Relaxed structures from a DFT study of N substituting for O at the (011) twin boundary in monoclinic HfO2

They can include metastable forms and reference structures, such as a clean host or a free molecule. Learned potentials proposed many of the starting structures, and made any amorphous part.

A periodic cell (Hf108NO215, charge -1), relaxed in r2SCAN:
324
Lattice="9.3556 -7.3571 0 5.9847 7.3571 0 -0.0218 0.1695 32.8333" pbc="T T T"
O 9.643 -6.735 0.231
O 5.401 0.623 0.23
O 10.514 0.623 0.231
O 5.943 -1.962 1.116
O 11.057 -1.962 1.116
O 6.814 5.395 1.116
O 3.026 0.941 1.435
O 8.139 0.941 1.435
O 13.253 0.941 1.435
Hf 9.01 -5.008 1.484
O 8.321 -2.9 1.459
Hf 4.768 2.349 1.484
Hf 9.881 2.349 1.484
O 4.079 4.458 1.459
O 9.192 4.457 1.459
Hf 4.32 -0.874 1.664
Hf 9.433 -0.874 1.665
Hf 14.547 -0.874 1.664
O 10.744 -4.43 2.318
O 6.502 2.927 2.318
O 11.615 2.927 2.318
O 9.547 -6.738 2.697
O 5.305 0.62 2.696
O 10.419 0.619 2.697
Hf 6.775 -2.791 2.974
Hf 11.888 -2.791 2.975
Hf 7.646 4.566 2.974
O 2.7 -0.866 3.207
O 7.813 -0.866 3.207
O 12.927 -0.866 3.207
O 7.911 -4.651 3.37
Hf 2.059 1.167 3.362
Hf 7.172 1.167 3.362
Hf 12.285 1.167 3.363
O 3.669 2.705 3.37
O 8.783 2.706 3.37
O 4.998 -1.907 3.476
O 10.111 -1.907 3.476
O 5.869 5.45 3.475
O 10.339 -5.426 4.918
O 6.097 1.931 4.918
O 11.21 1.931 4.918
O 7.408 -2.735 4.998
O 12.521 -2.735 4.998
O 8.279 4.622 4.997
Hf 3.896 -1.24 5.073
Hf 9.009 -1.239 5.074
Hf 14.122 -1.24 5.073
O 3.23 0.797 5.157
O 8.343 0.797 5.157
O 13.457 0.797 5.157
Hf 8.55 -4.6 5.433
Hf 4.308 2.757 5.433
Hf 9.421 2.757 5.433
O 4.581 -3.006 6.039
O 9.694 -3.006 6.039
O 5.638 -0.649 5.972
O 10.751 -0.649 5.973
O 5.452 4.351 6.037
O 6.509 6.708 5.971
Hf 1.66 0.923 6.675
Hf 6.774 0.923 6.675
Hf 11.887 0.924 6.676
O 6.982 -4.493 6.918
Hf 6.347 -2.448 6.943
Hf 11.459 -2.449 6.943
O 2.74 2.862 6.918
O 7.853 2.863 6.918
Hf 7.218 4.908 6.943
O 2.8 -0.968 7.039
O 7.914 -0.966 7.04
O 13.026 -0.967 7.039
O 9.253 -5.548 7.225
O 5.011 1.809 7.225
O 10.124 1.809 7.226
O 5.207 -1.805 8.506
O 10.32 -1.807 8.507
O 6.076 5.549 8.503
O 2.307 0.961 8.689
O 7.42 0.961 8.69
O 12.532 0.964 8.69
Hf 8.115 -4.906 8.814
O 7.477 -2.86 8.814
O 12.589 -2.864 8.816
Hf 3.873 2.449 8.815
Hf 8.987 2.449 8.815
O 8.348 4.493 8.816
Hf 3.445 -0.922 9.075
Hf 8.56 -0.922 9.078
Hf 13.672 -0.921 9.074
O 9.882 -4.352 9.694
O 5.639 3.004 9.694
O 10.753 3.01 9.694
O 8.823 -6.708 9.758
O 4.583 0.649 9.759
O 9.696 0.65 9.762
Hf 5.915 -2.751 10.322
Hf 11.026 -2.756 10.322
Hf 6.782 4.601 10.321
O 1.87 -0.803 10.571
O 6.993 -0.796 10.583
O 12.1 -0.797 10.576
O 7.054 -4.616 10.731
Hf 1.208 1.238 10.683
Hf 6.324 1.238 10.684
Hf 11.436 1.246 10.685
O 2.808 2.729 10.732
O 7.922 2.728 10.733
O 4.122 -1.927 10.815
O 9.232 -1.937 10.814
O 4.99 5.426 10.808
O 9.45 -5.456 12.251
O 5.217 1.905 12.253
O 10.326 1.925 12.253
O 6.546 -2.706 12.366
O 11.668 -2.711 12.365
Hf 3.038 -1.171 12.387
Hf 8.177 -1.165 12.401
Hf 13.275 -1.159 12.384
O 7.421 4.645 12.36
O 2.4 0.854 12.514
O 7.515 0.87 12.536
O 12.629 0.881 12.512
Hf 7.691 -4.55 12.778
Hf 3.441 2.791 12.778
Hf 8.546 2.803 12.779
O 4.903 -0.619 13.048
O 10.033 -0.604 13.017
O 5.783 6.733 13.032
O 8.832 -2.923 13.432
O 4.583 4.436 13.411
O 9.701 4.434 13.421
Hf 0.774 0.867 14.086
Hf 5.889 0.88 14.086
Hf 11.005 0.879 14.071
O 11.226 -4.509 14.246
O 6.138 -4.45 14.28
Hf 10.602 -2.357 14.292
Hf 5.446 -2.343 14.272
O 2.079 -0.939 14.307
O 7.185 -0.94 14.309
O 12.3 -0.898 14.279
O 7.003 2.902 14.29
Hf 6.289 5.021 14.311
O 8.505 -5.396 14.622
O 4.271 1.975 14.606
O 9.386 1.981 14.619
O 4.824 -0.596 15.515
O 9.908 -0.588 15.474
O 5.689 6.734 15.496
Hf 7.381 -4.619 16.063
O 6.579 -2.695 16.066
N 11.734 -2.704 16.068
Hf 8.073 -1.064 16.133
Hf 13.117 -1.103 16.127
Hf 2.949 -1.045 16.128
Hf 3.107 2.738 16.054
Hf 8.255 2.736 16.06
O 7.508 4.667 16.073
O 1.906 0.939 16.161
O 7.044 0.958 16.163
O 12.135 0.957 16.158
O 4.947 4.442 16.236
O 3.995 -2.901 16.283
O 9.051 -2.912 16.309
O 8.521 -5.433 17.545
O 4.286 1.946 17.546
O 9.402 1.946 17.544
Hf 10.525 -2.554 17.774
Hf 5.365 -2.54 17.809
Hf 6.238 4.819 17.792
O 1.801 -1.035 17.901
O 6.898 -1.033 17.896
O 12.022 -0.995 17.928
O 6.139 -4.506 17.96
O 11.225 -4.55 17.989
Hf 5.918 0.873 18.048
O 7.008 2.852 17.959
Hf 0.806 0.865 18.061
Hf 11.039 0.879 18.056
O 9.524 -0.715 18.241
O 4.416 -0.712 18.282
O 14.661 -0.718 18.303
O 4.663 4.266 19.026
O 9.782 4.26 19.048
O 8.908 -3.1 19.051
Hf 7.7 -4.655 19.401
Hf 3.448 2.696 19.392
Hf 8.559 2.696 19.4
O 2.338 0.788 19.633
O 7.45 0.799 19.612
O 12.564 0.809 19.634
Hf 2.966 -1.256 19.717
Hf 8.097 -1.262 19.693
Hf 13.201 -1.247 19.715
O 6.524 -2.695 19.829
O 11.653 -2.702 19.826
O 7.405 4.654 19.839
O 9.317 -5.833 19.933
O 5.079 1.529 19.924
O 10.186 1.525 19.927
O 9.385 -1.593 21.245
O 4.265 -1.599 21.252
O 5.136 5.749 21.255
O 7.024 -4.658 21.43
O 2.781 2.69 21.425
O 7.894 2.686 21.428
Hf 1.209 1.236 21.5
Hf 6.322 1.233 21.495
Hf 11.437 1.241 21.498
O 1.879 -0.782 21.626
O 6.999 -0.779 21.614
O 12.11 -0.778 21.62
Hf 5.888 -2.732 21.824
Hf 11 -2.735 21.819
Hf 6.757 4.618 21.829
O 9.759 -4.285 22.236
O 5.516 3.068 22.236
O 10.628 3.074 22.234
O 8.925 -6.661 22.637
O 4.682 0.696 22.633
O 9.799 0.698 22.636
Hf 3.452 -0.849 23.067
Hf 8.567 -0.847 23.061
Hf 13.679 -0.849 23.066
O 7.457 -2.807 23.296
O 12.568 -2.81 23.293
O 8.327 4.546 23.297
Hf 8.123 -4.834 23.367
Hf 3.88 2.521 23.366
Hf 8.995 2.52 23.367
O 2.321 1.062 23.49
O 7.434 1.061 23.489
O 12.547 1.064 23.489
O 5.09 -1.952 23.658
O 10.202 -1.953 23.654
O 5.959 5.402 23.661
O 9.367 -5.23 24.932
O 5.124 2.127 24.931
O 10.239 2.128 24.932
O 2.784 -0.891 25.102
O 7.899 -0.889 25.1
O 13.011 -0.891 25.101
Hf 6.337 -2.345 25.199
Hf 11.448 -2.347 25.197
Hf 7.208 5.01 25.201
O 7.001 -4.373 25.295
O 2.758 2.984 25.295
O 7.871 2.983 25.296
Hf 1.652 1.025 25.507
Hf 6.766 1.025 25.505
Hf 11.879 1.025 25.506
O 5.536 -0.522 25.952
O 10.649 -0.522 25.95
O 6.407 6.835 25.953
O 4.704 -2.896 26.352
O 9.817 -2.896 26.35
O 5.575 4.461 26.354
Hf 8.576 -4.444 26.747
Hf 4.333 2.913 26.747
Hf 9.448 2.913 26.747
O 3.218 0.954 26.97
O 8.331 0.954 26.97
O 13.445 0.954 26.97
Hf 3.894 -1.061 27.069
Hf 9.007 -1.061 27.067
Hf 14.12 -1.062 27.069
O 7.437 -2.517 27.163
O 12.549 -2.518 27.163
O 8.308 4.839 27.164
O 10.188 -5.585 27.337
O 5.946 1.772 27.337
O 11.06 1.772 27.337
O 5.13 -1.349 28.662
O 10.243 -1.35 28.662
O 6.001 6.008 28.662
O 7.932 -4.485 28.757
O 3.689 2.873 28.757
O 8.803 2.872 28.758
Hf 2.133 1.43 28.857
Hf 7.246 1.43 28.857
Hf 12.359 1.43 28.857
O 2.758 -0.622 28.967
O 7.871 -0.622 28.966
O 12.985 -0.622 28.966
Hf 6.761 -2.515 29.17
Hf 11.875 -2.515 29.17
Hf 7.632 4.842 29.171
O 5.544 -4.082 29.528
O 10.657 -4.082 29.529
O 6.415 3.275 29.528
O 0.682 0.891 30.307
O 5.796 0.891 30.306
O 10.909 0.891 30.306
Hf 4.284 -0.692 30.523
Hf 9.397 -0.692 30.522
Hf 14.51 -0.692 30.523
O 8.307 -2.671 30.627
O 4.065 4.686 30.627
O 9.179 4.686 30.627
O 3.305 1.21 30.682
O 8.418 1.21 30.682
O 13.531 1.21 30.682
Hf 9.085 -4.637 30.76
Hf 4.843 2.72 30.76
Hf 9.957 2.72 30.76
O 5.914 -1.758 31.04
O 11.027 -1.758 31.04
O 6.785 5.599 31.04
O 10.483 -4.265 32.277
O 6.241 3.092 32.277
O 11.354 3.092 32.277
O 3.149 -0.777 32.418
O 8.262 -0.777 32.418
O 13.375 -0.777 32.418
Hf 2.14 1.225 32.445
Hf 7.253 1.225 32.445
Hf 12.367 1.225 32.445
O 7.861 -4.493 32.509
Hf 7.05 -2.575 32.515
Hf 12.163 -2.575 32.515
O 3.619 2.864 32.509
O 8.733 2.864 32.509
Hf 7.922 4.782 32.515

A periodic cell (Hf108NO215, charge -1), relaxed in r2SCAN:
324
Lattice="9.3556 -7.3571 0 5.9847 7.3571 0 -0.0218 0.1695 32.8333" pbc="T T T"
O 9.64 -6.736 0.229
O 5.397 0.621 0.229
O 10.511 0.621 0.23
O 5.942 -1.962 1.115
O 11.056 -1.962 1.115
O 6.814 5.396 1.115
O 3.024 0.941 1.434
O 8.138 0.941 1.433
O 13.251 0.942 1.433
Hf 9.009 -5.008 1.482
O 8.32 -2.899 1.458
Hf 4.767 2.349 1.481
Hf 9.881 2.349 1.482
O 4.078 4.458 1.457
O 9.191 4.458 1.458
Hf 4.319 -0.873 1.664
Hf 9.433 -0.874 1.663
Hf 14.546 -0.873 1.663
O 10.743 -4.429 2.317
O 6.501 2.928 2.316
O 11.614 2.928 2.317
O 9.547 -6.736 2.695
O 5.305 0.621 2.695
O 10.418 0.621 2.695
Hf 6.774 -2.79 2.973
Hf 11.888 -2.79 2.973
Hf 7.646 4.567 2.973
O 2.7 -0.865 3.206
O 7.813 -0.865 3.205
O 12.927 -0.865 3.205
O 7.911 -4.65 3.369
Hf 2.058 1.168 3.362
Hf 7.172 1.168 3.36
Hf 12.285 1.168 3.361
O 3.669 2.706 3.368
O 8.782 2.706 3.369
O 4.998 -1.905 3.475
O 10.111 -1.906 3.474
O 5.869 5.451 3.473
O 10.339 -5.424 4.918
O 6.097 1.932 4.916
O 11.211 1.933 4.917
O 7.408 -2.734 4.997
O 12.522 -2.734 4.996
O 8.28 4.623 4.996
Hf 3.895 -1.238 5.072
Hf 9.009 -1.239 5.072
Hf 14.123 -1.237 5.071
O 3.23 0.799 5.157
O 8.343 0.798 5.156
O 13.457 0.799 5.155
Hf 8.551 -4.598 5.432
Hf 4.309 2.76 5.431
Hf 9.422 2.759 5.432
O 4.582 -3.005 6.037
O 9.696 -3.004 6.036
O 5.637 -0.648 5.974
O 10.751 -0.648 5.971
O 5.454 4.353 6.034
O 6.511 6.71 5.968
Hf 1.661 0.924 6.675
Hf 6.775 0.924 6.672
Hf 11.889 0.925 6.674
O 6.983 -4.491 6.917
Hf 6.346 -2.448 6.943
Hf 11.462 -2.447 6.94
O 2.741 2.865 6.917
O 7.855 2.865 6.917
Hf 7.218 4.91 6.942
O 2.8 -0.967 7.04
O 7.914 -0.968 7.037
O 13.027 -0.966 7.036
O 9.255 -5.545 7.225
O 5.016 1.816 7.223
O 10.127 1.811 7.224
O 5.204 -1.811 8.506
O 10.319 -1.808 8.503
O 6.079 5.553 8.499
O 2.307 0.964 8.688
O 7.422 0.96 8.684
O 12.535 0.965 8.687
Hf 8.115 -4.905 8.813
O 7.476 -2.861 8.819
O 12.592 -2.861 8.817
Hf 3.874 2.45 8.81
Hf 8.988 2.449 8.813
O 8.349 4.493 8.82
Hf 3.445 -0.92 9.077
Hf 8.56 -0.921 9.073
Hf 13.676 -0.915 9.072
O 9.88 -4.348 9.701
O 4.589 0.65 9.745
O 5.634 3.01 9.705
O 10.752 3.007 9.7
O 8.827 -6.7 9.757
O 9.699 0.648 9.757
Hf 5.911 -2.754 10.323
Hf 11.027 -2.753 10.316
Hf 6.788 4.601 10.323
O 1.872 -0.794 10.576
O 6.99 -0.797 10.578
O 12.104 -0.795 10.576
O 7.053 -4.628 10.736
Hf 1.207 1.241 10.688
Hf 6.326 1.237 10.678
Hf 11.434 1.241 10.69
O 2.809 2.725 10.731
O 7.924 2.717 10.728
O 4.124 -1.92 10.818
O 9.236 -1.927 10.812
O 5.01 5.458 10.806
O 5.215 1.872 12.25
O 9.46 -5.459 12.267
O 10.328 1.91 12.258
O 7.433 4.638 12.345
O 6.556 -2.709 12.362
O 11.656 -2.707 12.356
Hf 3.025 -1.183 12.396
Hf 8.166 -1.167 12.389
Hf 13.282 -1.174 12.388
O 2.393 0.853 12.536
O 7.519 0.861 12.532
O 12.631 0.868 12.534
Hf 7.689 -4.562 12.779
Hf 3.446 2.783 12.768
Hf 8.545 2.8 12.777
O 10.038 -0.617 13.031
O 4.899 -0.639 13.062
O 5.761 6.727 13.107
O 4.61 4.398 13.33
O 8.84 -2.923 13.419
O 9.705 4.417 13.414
Hf 0.799 0.874 14.12
Hf 5.896 0.864 14.08
Hf 11.016 0.873 14.088
O 6.142 -4.453 14.277
O 11.285 -4.432 14.293
Hf 5.432 -2.348 14.286
Hf 10.579 -2.345 14.258
O 2.074 -0.956 14.315
O 7.193 -0.948 14.304
O 12.329 -0.949 14.312
O 7.008 2.896 14.29
Hf 6.25 5.006 14.369
O 8.525 -5.371 14.626
O 4.269 1.941 14.596
O 9.392 1.966 14.619
O 4.841 -0.603 15.527
O 9.923 -0.608 15.49
O 5.738 6.838 15.569
Hf 7.379 -4.619 16.062
O 6.599 -2.695 16.066
O 11.649 -2.661 16.076
Hf 8.065 -1.059 16.128
Hf 2.948 -1.022 16.134
Hf 8.265 2.735 16.058
Hf 3.262 2.851 16.055
O 7.531 4.665 16.079
Hf 13.205 -1.071 16.155
O 1.971 0.943 16.163
O 7.059 0.945 16.163
O 12.12 0.984 16.155
N 4.865 4.439 16.168
O 4.018 -2.911 16.257
O 9.068 -2.911 16.321
O 8.527 -5.429 17.538
O 9.404 1.94 17.544
O 4.294 1.925 17.551
Hf 6.191 4.79 17.745
Hf 10.475 -2.552 17.818
Hf 5.361 -2.544 17.8
O 11.27 -4.504 17.942
O 1.78 -1.048 17.901
O 6.905 -1.041 17.899
O 12.013 -1.032 17.905
O 6.142 -4.506 17.966
Hf 0.821 0.859 18.006
O 7.006 2.838 17.957
Hf 5.926 0.864 18.051
Hf 11.036 0.87 18.052
O 4.412 -0.721 18.274
O 9.524 -0.714 18.275
O 14.628 -0.726 18.269
O 9.781 4.256 19.033
O 8.909 -3.103 19.067
O 4.668 4.245 19.061
Hf 7.695 -4.672 19.402
Hf 3.445 2.682 19.397
Hf 8.552 2.702 19.403
O 2.331 0.792 19.605
O 7.449 0.795 19.618
O 12.56 0.795 19.62
Hf 2.954 -1.261 19.706
Hf 8.077 -1.257 19.715
Hf 13.199 -1.262 19.709
O 6.524 -2.697 19.835
O 11.636 -2.703 19.832
O 9.321 -5.839 19.91
O 5.074 1.511 19.926
O 10.188 1.531 19.925
O 7.426 4.635 19.861
O 4.256 -1.604 21.248
O 9.377 -1.595 21.251
O 5.135 5.755 21.252
O 7.016 -4.672 21.424
O 2.773 2.682 21.423
O 7.89 2.671 21.435
Hf 1.197 1.233 21.485
Hf 6.314 1.231 21.499
Hf 11.428 1.233 21.496
O 1.874 -0.775 21.616
O 6.991 -0.781 21.619
O 12.105 -0.781 21.618
Hf 5.875 -2.738 21.823
Hf 10.992 -2.739 21.823
Hf 6.752 4.615 21.826
O 9.748 -4.288 22.227
O 5.508 3.066 22.233
O 10.623 3.068 22.237
O 8.918 -6.661 22.629
O 4.678 0.693 22.638
O 9.794 0.693 22.64
Hf 3.443 -0.85 23.062
Hf 8.56 -0.851 23.067
Hf 13.674 -0.85 23.064
O 7.448 -2.812 23.292
O 12.562 -2.813 23.292
O 8.32 4.545 23.293
Hf 8.117 -4.838 23.365
Hf 3.873 2.517 23.367
Hf 8.987 2.517 23.368
O 2.314 1.06 23.489
O 7.428 1.055 23.494
O 12.543 1.06 23.49
O 5.081 -1.954 23.657
O 10.194 -1.959 23.657
O 5.953 5.404 23.661
O 9.362 -5.232 24.929
O 5.119 2.126 24.931
O 10.234 2.125 24.932
O 2.779 -0.893 25.1
O 7.893 -0.896 25.103
O 13.005 -0.894 25.1
Hf 6.329 -2.349 25.198
Hf 11.444 -2.349 25.198
Hf 7.202 5.008 25.199
O 6.995 -4.375 25.294
O 2.753 2.982 25.295
O 7.866 2.982 25.295
Hf 1.647 1.023 25.504
Hf 6.759 1.022 25.507
Hf 11.874 1.023 25.505
O 5.53 -0.525 25.952
O 10.643 -0.525 25.95
O 6.402 6.833 25.953
O 4.698 -2.898 26.352
O 9.813 -2.899 26.352
O 5.57 4.459 26.353
Hf 8.571 -4.446 26.746
Hf 4.328 2.911 26.746
Hf 9.442 2.91 26.747
O 3.212 0.952 26.969
O 8.326 0.952 26.97
O 13.44 0.952 26.969
Hf 3.888 -1.064 27.068
Hf 9.002 -1.064 27.068
Hf 14.116 -1.063 27.068
O 7.431 -2.52 27.163
O 12.544 -2.52 27.163
O 8.302 4.837 27.163
O 10.183 -5.586 27.336
O 5.94 1.77 27.338
O 11.054 1.77 27.337
O 5.125 -1.351 28.661
O 10.239 -1.351 28.661
O 5.996 6.006 28.662
O 7.927 -4.487 28.757
O 3.685 2.871 28.757
O 8.799 2.871 28.757
Hf 2.128 1.429 28.856
Hf 7.242 1.428 28.857
Hf 12.355 1.428 28.856
O 2.754 -0.623 28.966
O 7.867 -0.624 28.966
O 12.981 -0.624 28.966
Hf 6.757 -2.517 29.17
Hf 11.87 -2.517 29.17
Hf 7.628 4.84 29.17
O 5.54 -4.084 29.529
O 10.654 -4.084 29.529
O 6.412 3.273 29.529
O 0.678 0.89 30.305
O 5.791 0.89 30.306
O 10.905 0.89 30.306
Hf 4.28 -0.693 30.521
Hf 9.393 -0.693 30.521
Hf 14.507 -0.693 30.522
O 8.304 -2.673 30.626
O 4.062 4.684 30.626
O 9.175 4.685 30.626
O 3.3 1.209 30.681
O 8.414 1.208 30.682
O 13.527 1.209 30.682
Hf 9.081 -4.639 30.759
Hf 4.839 2.718 30.759
Hf 9.953 2.718 30.759
O 5.91 -1.76 31.04
O 11.023 -1.76 31.039
O 6.781 5.598 31.04
O 10.477 -4.267 32.279
O 6.235 3.09 32.278
O 11.348 3.09 32.279
O 3.146 -0.777 32.417
O 8.259 -0.777 32.417
O 13.372 -0.777 32.417
Hf 2.137 1.224 32.445
Hf 7.25 1.224 32.444
Hf 12.364 1.224 32.444
O 7.857 -4.493 32.508
Hf 7.048 -2.575 32.514
Hf 12.162 -2.575 32.514
O 3.615 2.863 32.508
O 8.728 2.864 32.508
Hf 7.92 4.782 32.514
